formula & space group & system & theory & remark & result & expt. \\
\hline
ScGe$_{2}$SbTe$_{5}$ & #156 & (0001) in-plane biaxial strain of +2% & rev-vdW-DF2 & - & lattice parameter along the a axis 4.299 Å; lattice constant c 16.78 Å; volumetric mass density 5.873 g/cm³; average nearest-neighbor distance 2.953 Å; shortest center-to-vertex distance in the Sc coordination polyhedron 2.905 Å; largest Sc–ligand distance in the first coordination shell 3.036 Å & - \\
HfSiO4 & P-4m2 & - & LAK & - & calculated minimum direct band gap 3.303 eV & - \\
3R-WS2 & R3m & -1.5% biaxial strain in the (0001) plane & PBE+D3(BJ) & - & lowest ω$_{opt}$(Γ) (< 0 if imaginary) 298.8 cm-1 & - \\
InAlO$_{3}$ & #146 & (0001) in-plane biaxial strain of +0.75% & DFT-PBEsol & - & perpendicular strain ε$_{⊥}$ along the (0001) normal -0.437 % & - \\
W2S3Se & - & sheet, +2% biaxial strain in its plane & optB88-vdW & - & total energy per atom referenced to zero strain 11.80 meV atom⁻¹; avg. in-plane σ$_{2D}$ (tension > 0) 3.128 N/m & - \\
W3MoTe8 & Pmm2 & -1.5% biaxial strain in the (010) plane & rev-vdW-DF2 & doubtful & electron band mass 0.41 m_e & - \\
TiNbCo$_{6}$ & #123 & (001) in-plane biaxial strain of -1.5% & DFT-r2SCAN & - & lattice parameter along the a axis 3.521 Å; lattice constant c 7.238 Å; volumetric mass density 9.150 g/cm³; average nearest-neighbor distance 2.489 Å; shortest center-to-vertex distance in the Nb coordination polyhedron 2.489 Å; largest Nb–ligand distance in the first coordination shell 2.543 Å & - \\
hcp aluminum & #194 & - & PBEsol+SOC & - & calculated bandgap energy 0.00 eV & Al (phase not stated): band gap = 0 eV (a metal, no gap) \\
B2 CoFe & Pm-3m & - & DFT-PBE & - & electronic density of states near the Fermi level (within about 0.2 eV) 0.719 states/eV per atom; mean Fermi velocity ⟨v$_{F}$⟩ 3.431 10⁵ m/s; spin polarisation of the electronic states near the Fermi level -61.63 %; maximum atom-resolved spin moment 2.769 Bohr magnetons & ordered moment = 2.9 μB (for Fe, ordered alloy, neutron diffraction and magnetometer) \\
Be$_{5}$Pd & #216 & - & DFT-PBE & - & Voigt-Reuss-Hill Poisson ratio ν$_{VRH}$ 0.162; longitudinal sound speed in the polycrystalline material 8.287 km/s; polycrystalline shear wave velocity 5.263 km/s; Θ$_{D}$ (elastic) 830.5 K & - \\
MoSeTe & - & ultrathin sheet, uniaxial strain of -3% parallel to the shortest primitive vector & DFT-PBE & doubtful & E$_{vac}$ − E$_{VBM}$ 4.72 eV & - \\
Ag$_{2}$Cu$_{7}$Sn$_{2}$Sb & #156 & - & DFT-PBE & - & volume 15.9 Å³ per atom & - \\